the reaction PF* → F* + P* on Si-terminated Mo3Si(110) by rev-vdW-DF2 => length of the breaking F-P bond in the transition state 2.10 Å, TS imaginary mode frequency with a frozen slab (absolute value) 96 cm^-1, net Bader charge on the adsorbate in the activated complex -1.04 e, zero-point energy contribution to the forward activation barrier -0.01 eV
the reaction PF* → F* + P* on Al/Ni-terminated NiAl(110) by rev-vdW-DF2 (remark: the saddle is mainly another motion than the bond's breaking) => length of the breaking F-P bond in the transition state 1.69 Å, TS imaginary mode frequency with a frozen slab (absolute value) 73 cm^-1, net Bader charge on the adsorbate in the activated complex -0.59 e, zero-point energy contribution to the forward activation barrier -0.03 eV
PF3(ads) → PF2(ads) + F(ads) on the Mo(110) surface by rev-vdW-DF2 => length of the breaking F-P bond in the transition state 2.09 Å, TS imaginary mode frequency with a frozen slab (absolute value) 170 cm^-1, net Bader charge on the adsorbate in the activated complex -0.91 e, zero-point energy contribution to the forward activation barrier -0.03 eV
the reaction PF* → F* + P* on Co/Si-terminated CoSi(100) by rev-vdW-DF2 => length of the breaking F-P bond in the transition state 1.81 Å, TS imaginary mode frequency with a frozen slab (absolute value) 130 cm^-1, net Bader charge on the adsorbate in the activated complex -0.42 e, zero-point energy contribution to the forward activation barrier -0.02 eV
PF* → F* + P* on Al/Co-terminated CoAl(110) by rev-vdW-DF2 (remark: the saddle is mainly another motion than the bond's breaking) => length of the breaking F-P bond in the transition state 1.70 Å, TS imaginary mode frequency with a frozen slab (absolute value) 79 cm^-1, net Bader charge on the adsorbate in the activated complex -0.58 e, zero-point energy contribution to the forward activation barrier -0.02 eV